At the PBEsol level, Sn$_{2}$Rh (Fm$\bar{3}$m, no. 225) shows a formation energy per atom of -0.4 eV/atom.
At the MS-PBEl level, Pb2CdTe3 (I4/mmm) (remark: doubtful: it includes the strain energy of another functional's geometry) shows a formation energy per atom of -0.3 eV/atom.
At the MACE-MPA-0 (machine-learned potential) level, perovskite-type CdGeO$_{3}$ shows a formation energy per atom of -1.5 eV/atom.
According to PET-OMat-S (machine-learned potential), Pt$_{2}$Ge$_{3}$Si (Aem2, no. 39) has a formation energy per atom of -0.3 eV/atom.
According to PET-OMat-S (machine-learned potential), BiSn$_{3}$Pt$_{4}$Ba$_{2}$ (P$\bar{4}$m2, no. 115) has a formation energy per atom of -0.7 eV/atom.
According to WC, Li$_{2}$GeTe$_{3}$ (Cc, no. 9) (remark: doubtful: it includes the strain energy of another functional's geometry) has a formation energy per atom of -0.5 eV/atom.
According to r2SCAN+D3(BJ), TiMo$_{2}$WSe$_{8}$ (P3m1, no. 156) has a formation energy per atom of -0.8 eV/atom.
At the MACE-MPA-0 (machine-learned potential) level, CuLa$_{2}$P$_{2}$O (C2/m, no. 12) shows a formation energy per atom of -1.8 eV/atom.
At the PBEsol level, In4NAs2Sb (R3m) shows a formation energy per atom of 0.1 eV/atom.
At the PBEsol level, Zn$_{4}$Se$_{3}$S (P$\bar{4}$3m, no. 215) shows a formation energy per atom of -0.7 eV/atom.
At the PET-OMAD-S (machine-learned potential) level, CuRhSc$_{2}$ (Fm$\bar{3}$m, no. 225) shows a formation energy per atom of -0.6 eV/atom.
At the r2SCAN+rVV10 level, Cu$_{2}$PtSc$_{2}$ (I4/mmm, no. 139) shows a formation energy per atom of -0.7 eV/atom.
At the vdW-DF2 level, Y$_{2}$Mg$_{2}$O$_{5}$ (P6$_{3}$/mmc, no. 194) (remark: doubtful: it includes the strain energy of another functional's geometry) shows a formation energy per atom of -3.5 eV/atom.
At the r2SCAN level, PtTiSc (P$\bar{6}$2m, no. 189) shows a formation energy per atom of -1.0 eV/atom.
According to LDA, GaMn$_{6}$Ge (P$\bar{6}$m2, no. 187) (remark: doubtful: it includes the strain energy of another functional's geometry) has a formation energy per atom of 0.4 eV/atom.
At the LAK level, WSi3C4 (R3m) (remark: doubtful: it includes the strain energy of another functional's geometry) shows a formation energy per atom of 0.0 eV/atom.